First-principles data

When TiIrZn2 (Pmmn) is calculated with r²SCAN, the unscreened Drude ħω_p is 3.78 eV, the lowest principal unscreened plasma frequency is 2.96 eV, the lowest bulk plasmon energy is 16.13 eV, the plasmonic quality factor −ε_1/ε_2 at 633 nm is 0.00, the α_s (opaque sample) is 45 % and the T_lum (film thickness 10 nm) is 21 %.

We ran r²SCAN on Ni2Pt2Zn3 (C2/m) and found that its unscreened Drude ħω_p is 5.16 eV, its lowest principal unscreened plasma frequency is 4.76 eV, its lowest bulk plasmon energy is 15.03 eV, its plasmonic quality factor −ε_1/ε_2 at 633 nm is 0.42, its α_s (opaque sample) is 35 % and its T_lum (film thickness 10 nm) is 26 %.

When NiCu2Zn9 (P-1) is calculated with r²SCAN, the unscreened Drude ħω_p is 8.08 eV, the lowest principal unscreened plasma frequency is 7.89 eV, the lowest bulk plasmon energy is 12.63 eV, the plasmonic quality factor −ε_1/ε_2 at 633 nm is 0.58, the α_s (opaque sample) is 25 % and the T_lum (film thickness 10 nm) is 17 %.

When orthorhombic Ca3Ni4Ge4 (Immm) is calculated with r²SCAN, the unscreened Drude ħω_p is 3.93 eV, the lowest principal unscreened plasma frequency is 2.57 eV, the lowest bulk plasmon energy is 14.73 eV, the plasmonic quality factor −ε_1/ε_2 at 633 nm is 0.49, the α_s (opaque sample) is 41 % and the T_lum (film thickness 10 nm) is 41 %.

When orthorhombic Rb(O2)2 (Cmce) is calculated with r²SCAN, the unscreened Drude ħω_p is 1.04 eV, the lowest principal unscreened plasma frequency is 0.37 eV, the lowest bulk plasmon energy is 1.65 eV, the width of the transparent window on the high-energy side of the plasmon is 4.30 eV, the α_s (opaque sample) is 82 % and the T_lum (film thickness 10 nm) is 100 %.

We ran r2SCAN+rVV10 on tetragonal MoSb (P4/nmm) and found that its unscreened Drude ħω_p is 4.45 eV, its lowest principal unscreened plasma frequency is 1.42 eV, its lowest bulk plasmon energy is 18.88 eV, its α_s (opaque sample) is 44 %, its T_lum (film thickness 10 nm) is 15 % and its energy width ΔE of the hyperbolic window is 0.43 eV.

We ran r²SCAN on ZrAl3-type MgPd3 and found that its unscreened Drude ħω_p is 4.38 eV, its lowest principal unscreened plasma frequency is 3.48 eV, its plasmonic quality factor −ε_1/ε_2 at 633 nm is 0.42, its α_s (opaque sample) is 34 %, its T_lum (film thickness 10 nm) is 24 % and its energy width ΔE of the hyperbolic window is 0.00 eV.

We ran r²SCAN on monoclinic Au4GaBi2Sb (P2/m) and found that its unscreened Drude ħω_p is 7.34 eV, its lowest principal unscreened plasma frequency is 6.85 eV, its lowest bulk plasmon energy is 9.88 eV, its plasmonic quality factor −ε_1/ε_2 at 633 nm is 1.2, its α_s (opaque sample) is 17 % and its T_lum (film thickness 10 nm) is 16 %.